First-principles data

[CuF<sub>2</sub>(OH)(H<sub>2</sub>O)]⁻(aq) (square planar, doublet) was studied in B3LYP-D4/C-PCM with no outer waters, where its shortest Cu–F bond distance equals 1.902 angstrom, its longest Cu–F bond length equals 1.912 angstrom, its Cu–OH distance equals 1.894 angstrom and its copper–water bond length equals 2.078 angstrom.